ordered MoSe$_{0.25}$Te$_{1.75}$ (No. 6) by PBE0@PBE => calculated band gap 1.70 eV